Simulation summary

## L10 TiIr, -0.8% [110] uniaxial strain
HSE results
density of electronic states g(E) within roughly 0.2 eV on either side of the Fermi level: 0.577 states/eV per atom
mean carrier speed at the Fermi energy: 5.845 10⁵ m/s
strain-induced change in total energy: 0.583 meV/atom
applied uniaxial stress (σ > 0 for tension): -1.583 GPa

## Ta₃BC₃ (Imm2, no. 44)
BEEF-vdW results
density of electronic states g(E) within roughly 0.2 eV on either side of the Fermi level: 0.326 states/eV per atom

## HfNbAg (I4mm, no. 107)
r²SCAN results
density of electronic states g(E) within roughly 0.2 eV on either side of the Fermi level: 0.610 states/eV per atom
mean carrier speed at the Fermi energy: 4.311 10⁵ m/s
G_Hill: 32.99 GPa
polycrystalline Young's modulus (Hill): 91.31 GPa
elastic constant C11: 227.1 GPa
elastic constant C12: 62.33 GPa

## Ir3Ag2Cu2 (I4mm)
LDA results
density of electronic states g(E) within roughly 0.2 eV on either side of the Fermi level: 0.737 states/eV per atom

## Al₂LaSi₂ (P4/mmm, no. 123)
HSE12s results
remark: doubtful
density of electronic states g(E) within roughly 0.2 eV on either side of the Fermi level: 0.370 states/eV per atom

## PdTe₆Br₂ (P1̄, no. 2)
rev-vdW-DF2 results
density of electronic states g(E) within roughly 0.2 eV on either side of the Fermi level: 0.269 states/eV per atom
G_Hill: 10.84 GPa
polycrystalline Young's modulus (Hill): 28.99 GPa
Poisson's ratio (Voigt–Reuss–Hill average): 0.337

## La₂Pt₄InSi₃ (P4̄m2, no. 115), +2% (001) biaxial strain, out-of-plane dimension fixed
GGA-PBEsol results
density of electronic states g(E) within roughly 0.2 eV on either side of the Fermi level: 0.514 states/eV per atom
strain-induced change in total energy: 13.89 meV/atom
mean in-plane stress (negative in compression): 5.533 GPa

## In5P2Sb3 (Immm), +3.38% shear strain between [100] and [001]
GGA-PBEsol results
density of electronic states g(E) within roughly 0.2 eV on either side of the Fermi level: 0.509 states/eV per atom
strain-induced change in total energy: 3.166 meV/atom
τ_shear: 1.194 GPa

## Cu2HgSnS3Te (Cm)
optB88-vdW results
remark: doubtful: the average over energy may be far from the value at the Fermi level itself, and can even change the other way
density of electronic states g(E) within roughly 0.2 eV on either side of the Fermi level: 0.043 states/eV per atom

## HfZrVSe₆ (R3, no. 146)
rev-vdW-DF2 results
density of electronic states g(E) within roughly 0.2 eV on either side of the Fermi level: 0.527 states/eV per atom
spin polarization around the Fermi energy: 78.42 %
max. atomic spin moment ms: 1.232 Bohr magnetons

## La₄InGaN₂ (P6̄m2, no. 187)
GGA-PBEsol results
density of electronic states g(E) within roughly 0.2 eV on either side of the Fermi level: 1.097 states/eV per atom
G_Hill: 14.48 GPa
polycrystalline Young's modulus (Hill): 40.29 GPa
elastic constant C11: 78.74 GPa
elastic constant C12: 52.74 GPa
elastic constant C13: 48.82 GPa

## PdCu₄In (F4̄3m, no. 216)
WC results
density of electronic states g(E) within roughly 0.2 eV on either side of the Fermi level: 0.329 states/eV per atom

## NiAgCu2Al6 (P3m1)
r²SCAN+rVV10 results
density of electronic states g(E) within roughly 0.2 eV on either side of the Fermi level: 0.257 states/eV per atom

## Ba₄Rh₂AuZn (P6̄m2, no. 187)
GGA-PBEsol results
density of electronic states g(E) within roughly 0.2 eV on either side of the Fermi level: 0.841 states/eV per atom

## InZr₄SnN₄ (Cm, no. 8)
r²SCAN results
density of electronic states g(E) within roughly 0.2 eV on either side of the Fermi level: 0.296 states/eV per atom

## alpha-yttrium dicarbide, +3.6% shear, axes [100] and [001]
r²SCAN+D3(BJ)+SOC results
density of electronic states g(E) within roughly 0.2 eV on either side of the Fermi level: 0.243 states/eV per atom
mean carrier speed at the Fermi energy: 9.585 10⁵ m/s
strain-induced change in total energy: 0.680 meV/atom
τ_shear: 0.432 GPa

## Mn₃CoNi₄ (P4/mmm, no. 123)
r²SCAN+SOC results
density of electronic states g(E) within roughly 0.2 eV on either side of the Fermi level: 0.613 states/eV per atom
max. atomic spin moment ms: 3.431 Bohr magnetons
maximum absolute local orbital moment: 0.073 Bohr magnetons

## DyLi₂Pb (Fm3̄m, no. 225)
LDA results
density of electronic states g(E) within roughly 0.2 eV on either side of the Fermi level: 2.281 states/eV per atom
mean carrier speed at the Fermi energy: 1.000 10⁵ m/s
spin polarization around the Fermi energy: -82.40 %
max. atomic spin moment ms: 5.082 Bohr magnetons

## In₂AlAs₃ (P3̄m1, no. 164)
v2-sregTM results
remark: doubtful
density of electronic states g(E) within roughly 0.2 eV on either side of the Fermi level: 0.460 states/eV per atom

## Sc₅InTe₄ (I4/m, no. 87), under an applied pressure of 0.5 GPa
HSE results
density of electronic states g(E) within roughly 0.2 eV on either side of the Fermi level: 0.365 states/eV per atom

## Rh₂CoPb (I4/mmm, no. 139), +4.5% shear, axes [001] and [100]
optB86b-vdW results
density of electronic states g(E) within roughly 0.2 eV on either side of the Fermi level: 1.084 states/eV per atom
mean carrier speed at the Fermi energy: 2.563 10⁵ m/s
spin polarization around the Fermi energy: -47.90 %
max. atomic spin moment ms: 1.655 Bohr magnetons

## Re₂WS₄Te₂ (P3m1, no. 156)
r²SCAN-L results
density of electronic states g(E) within roughly 0.2 eV on either side of the Fermi level: 0.422 states/eV per atom

## Fe₂Ga₂O₅ (P3̄m1, no. 164)
rVV10 results
density of electronic states g(E) within roughly 0.2 eV on either side of the Fermi level: 0.331 states/eV per atom
spin polarization around the Fermi energy: -87.15 %
G_Hill: 44.29 GPa
polycrystalline Young's modulus (Hill): 116.4 GPa
elastic constant C11: 218.8 GPa
elastic constant C12: 122.3 GPa

## Ti₂NbCrC₃ (Cm, no. 8), keeping the Ti₂TaNbC₃ lattice
TM results
density of electronic states g(E) within roughly 0.2 eV on either side of the Fermi level: 0.381 states/eV per atom
spin polarization around the Fermi energy: 2.45 %
max. atomic spin moment ms: 1.485 Bohr magnetons